Q: What does PBE0-D3(BJ)//ωB97X-D3(BJ) give for the gas-phase DEA process e⁻ + Ag(O2CH) → Ag + O2CH⁻ (remark: not checked against measurements)?
A: The thermodynamic threshold (T = 0 K) is -0.46 eV.

Q: What does CCSD(T)//ωB97X-D3(BJ) give for electron-impact ion-pair formation from gas-phase Si(SiH3)2 yielding Si(SiH3)⁺ and SiH3⁻ (remark: not checked against measurements)?
A: The thermodynamic threshold (T = 0 K) is 8.93 eV.

Task: estimate the B2GP-PLYP-D3(BJ)//ωB97X-D3(BJ) result for the gas-phase dissociative ionization e⁻ + PtBr(CO)2 → PtBr(CO)⁺ + CO + 2 e⁻ (remark: not checked against measurements).
Answer: thermodynamic threshold (T = 0 K) 10.69 eV

Task: estimate the B2GP-PLYP-D3(BJ)//ωB97X-D3(BJ) result for the gas-phase dissociative electron attachment e⁻ + HfH(NMe2) → Hf(NMe2) + H⁻ (remark: not checked against measurements; the spin-orbit correction may lower a closed shell slightly too much).
Answer: thermodynamic threshold (T = 0 K) 2.33 eV

Task: estimate the CCSD(T)//ωB97X-D3(BJ) result for the gas-phase ion-pair formation e⁻ + AlMe(OMe) → AlMe⁺ + OCH3⁻ + e⁻ (remark: not checked against measurements).
Answer: thermodynamic threshold (T = 0 K) 9.69 eV

Task: estimate the r2SCAN-D4//ωB97X-D3(BJ) result for the gas-phase dissociative ionization e⁻ + SbH2(tBu) → SbH(tBu) + H⁺ + 2 e⁻ (remark: not checked against measurements).
Answer: thermodynamic threshold (T = 0 K) 16.35 eV

Q: What does CCSD(T)//ωB97X-D3(BJ) give for the gas-phase reaction e + SiH3(OCH2CF3) → SiH3 + OCH2CF3⁺ + 2e with rearrangement of the cation (remark: not checked against measurements)?
A: The thermodynamic threshold (T = 0 K) is 12.59 eV.

Task: estimate the CCSD(T)//ωB97X-D3(BJ) result for the gas-phase dissociative electron attachment e⁻ + BMeF2 → BMeF + F⁻ (remark: not checked against measurements).
Answer: thermodynamic threshold (T = 0 K) 4.06 eV

Task: estimate the ωB97M-V//ωB97X-D3(BJ) result for the Cl⁺ + Ti + 2e⁻ channel in the electron ionization of gas-phase TiCl (remark: not checked against measurements; a ground state's spin is unsure).
Answer: thermodynamic threshold (T = 0 K) 17.32 eV

Task: estimate the CCSD(T)//ωB97X-D3(BJ) result for the gas-phase dissociative electron attachment e⁻ + BF3(NHMe2) → BF2(NHMe2) + F⁻ (remark: not checked against measurements).
Answer: thermodynamic threshold (T = 0 K) 4.07 eV

Q: What does r2SCAN-D4//ωB97X-D3(BJ) give for the gas-phase dissociative electron attachment e⁻ + SiH3CH2SiH2Me → SiH3CHSiH2CH3⁻ + H (parent molecule: 1,3-disilabutane) (remark: not checked against measurements)?
A: The thermodynamic threshold (T = 0 K) is 2.34 eV.

Q: What does B2GP-PLYP-D3(BJ)//ωB97X-D3(BJ) give for the gas-phase ion-pair dissociation e⁻ + AlBr3 → AlBr2⁺ + Br⁻ + e⁻ (remark: not checked against measurements)?
A: The thermodynamic threshold (T = 0 K) is 8.43 eV.

Task: estimate the B2GP-PLYP-D3(BJ)//ωB97X-D3(BJ) result for the AsOBr2⁺ (rearranged) + Br + 2e⁻ channel in the electron ionization of gas-phase AsOBr3 (remark: not checked against measurements).
Answer: thermodynamic threshold (T = 0 K) 11.22 eV

Q: What does CCSD(T)//ωB97X-D3(BJ) give for the gas-phase dissociative ionization e⁻ + GaMeI → GaI⁺ + CH3 + 2 e⁻ (remark: not checked against measurements)?
A: The thermodynamic threshold (T = 0 K) is 10.00 eV.

Task: estimate the r2SCAN-D4//ωB97X-D3(BJ) result for electron ionization of gaseous CuCl(N2) with neutral loss of CuCl to leave N2⁺ and 2 free electrons (remark: not checked against measurements).
Answer: thermodynamic threshold (T = 0 K) 17.01 eV

Q: What does B2GP-PLYP-D3(BJ)//ωB97X-D3(BJ) give for electron-impact ion-pair formation from gas-phase Ge(NH2)2 yielding Ge(NH2)⁺ and NH2⁻ (remark: not checked against measurements)?
A: The thermodynamic threshold (T = 0 K) is 9.75 eV.

Task: estimate the r2SCAN-D4//ωB97X-D3(BJ) result for the gas-phase dissociative electron attachment e⁻ + ZnH(NEt2) → Zn(NEt2) + H⁻ (remark: not checked against measurements).
Answer: thermodynamic threshold (T = 0 K) 2.76 eV

Task: estimate the CCSD(T)//ωB97X-D3(BJ) result for the gas-phase electron–GeO(OH) collision process yielding the Ge(OH)⁺ fragment ion, a neutral O atom and 2 free electrons (remark: not checked against measurements).
Answer: thermodynamic threshold (T = 0 K) 10.99 eV

Task: estimate the CCSD(T)//ωB97X-D3(BJ) result for the gas-phase dissociative ionization e⁻ + CoH2F → CoHF + H⁺ + 2 e⁻ (remark: not checked against measurements; some of this molecule's thresholds have a large triples correction; a ground state's spin is unsure; a species has a lower, rearranged form).
Answer: thermodynamic threshold (T = 0 K) 14.54 eV

Task: estimate the ωB97M-V//ωB97X-D3(BJ) result for the gas-phase dissociative ionization e⁻ + ZnMe(SiCl3) → Zn(SiCl3) + CH3⁺ + 2 e⁻ (remark: not checked against measurements).
Answer: thermodynamic threshold (T = 0 K) 12.80 eV

Task: estimate the ωB97M-V//ωB97X-D3(BJ) result for the gas-phase dissociative ionization e⁻ + Zr(MeCp)2(OMe) → Zr(MeCp)(OMe) + MeCp⁺ + 2 e⁻ (remark: not checked against measurements; a ground state's spin is unsure).
Answer: thermodynamic threshold (T = 0 K) 12.50 eV

Q: What does PBE0-D3(BJ)//ωB97X-D3(BJ) give for the gas-phase ion-pair formation e⁻ + GeF3(OH) → GeF2(OH)⁺ + F⁻ + e⁻ (remark: not checked against measurements)?
A: The thermodynamic threshold (T = 0 K) is 11.19 eV.

Task: estimate the B2GP-PLYP-D3(BJ)//ωB97X-D3(BJ) result for the gas-phase electron–PH(OH) collision process yielding the P(OH)⁺ fragment ion, a neutral H atom and 2 free electrons (remark: not checked against measurements).
Answer: thermodynamic threshold (T = 0 K) 11.43 eV

Q: What does ωB97M-V//ωB97X-D3(BJ) give for electron-impact ion-pair formation from gas-phase GaCl(NH2)2 yielding GaCl(NH2)⁺ and NH2⁻ (remark: not checked against measurements)?
A: The thermodynamic threshold (T = 0 K) is 10.51 eV.